crystal	symmetry	case	method	remark	result
Ag₆AsPS₆	R3	-	r2SCAN+D3(BJ)	-	cell volume per atom 20.5 Å^3/atom
CoNi₂Si₂	I4/mmm	-	r²SCAN	-	net spin moment 0.42 μB per atom
GeNi₃PtSi	P6̄m2	with the lattice vectors of CoNi₃SiGe	r²SCAN	-	average nearest-neighbor distance ⟨d_NN⟩ 2.287 angstrom; Pt-site bond length averaged over the 11 nearest neighbours 2.497 angstrom
ordered Ga₀.₂Al₀.₈Sb	I4̄m2	-	SCAN	-	CBM effective mass 0.13 m_0
Rb2CaMgSb2	Ima2	-	HSE	-	cell volume per atom 37.7 Å^3/atom
Co₄Ga₃Sn	P4/mmm	under uniaxial strain of +0.75% in the [100] direction	MS2	-	near-Fermi-level density of states (DOS, window half-width ≈ 0.2 eV) 0.497 states/eV per atom
Mo₄TaZr	Cmmm	+1.2% shear deformation between [010] and [001]	r²SCAN	-	average nearest-neighbor distance ⟨d_NN⟩ 2.739 angstrom; shortest bond length from Ta to its first coordination sphere 2.836 angstrom; longest Ta–neighbour distance in the first coordination sphere 3.209 angstrom
InGa4As3Bi2	R3m	-	r²SCAN	-	unit-cell parameter a 4.265 angstrom; c-axis length 52.39 angstrom; density 6.255 g cm⁻³; average nearest-neighbor distance ⟨d_NN⟩ 2.559 angstrom
C₂N₂Se₄	P2₁/c	-	HSE06+D3(BJ)	-	computed direct band gap 2.846 eV; hole effective mass (harmonic mean over directions) 1.372 m_0
FeGe₂ (iron digermanide)	I4/mcm	-	LAK	-	net spin moment 0.69 μB per atom
TeSO4	C2/c	at 2 GPa	r2SCAN+D3(BJ)	-	hole effective mass (harmonic mean over directions) 2.693 m_0
CuF₂O₃W	P2₁/m	external pressure of 16 GPa	CAM-B3LYP	doubtful: the step to a band edge, which was taken from another method's bands, may not hold here	computed energy band gap 7.36 eV
BrI₂	C2	under uniaxial strain of -1% in the [100] direction	r2SCAN+D3(BJ)	doubtful	hole effective mass (harmonic mean over directions) 0.964 m_0
MgS₄Ta₂	Imm2	external pressure of 12 GPa	GGA-PBEsol	-	cell volume per atom 16.3 Å^3/atom
AgF (silver monofluoride)	-	2D sheet, isotropic in-plane strain of +2%	AM05	-	EA 5.63 eV
SnGe4C7	P3m1	-	TASK	-	near-Fermi-level density of states (DOS, window half-width ≈ 0.4 eV) 0.152 states/eV per atom
AgAlCuInTe₄	I4̄	-	HSE	-	E_f -0.45 eV atom⁻¹
HgPb₂SeTe₂	I4/mmm	-	HSE	-	cell volume per atom 32.2 Å^3/atom
Co₄GeLa₂Sb₃	P4̄m2	-	SevenNet-0 (machine-learned potential)	-	E_f -0.59 eV atom⁻¹
Mo₃NbSe₇Te	P3m1	-	rev-vdW-DF2	-	E_f -0.66 eV atom⁻¹
N-niobia	-	+1.5% equibiaxial strain in (100)	HSE	doubtful: the result may have an error that comes from the set-up or the analysis	longest Nb–neighbour distance in the first coordination sphere 2.298 angstrom
Sn₄Te₁₀V	P3̄m1	-	r2SCAN+D3(BJ)	doubtful: it relaxed to a cell whose proportions differ from the given one's by over 8%	cell volume per atom 31.1 Å^3/atom
Cu₂NiO₂	C2/c	udud magnetic order	r²SCAN	-	net spin moment 0.00 μB per atom
C₂Cr₃HfN₂	C2/m	-	PET-OMat-S (machine-learned potential)	-	Voigt–Reuss–Hill shear modulus 127.9 GPa; VRH Young's modulus 319.4 GPa; Voigt-Reuss-Hill Poisson ratio ν_VRH 0.249; longitudinal acoustic velocity (polycrystalline average) 6.738 km/s; speed of sound (shear waves, polycrystal) 3.897 km/s; Debye temperature from elastic wave velocities 607.5 K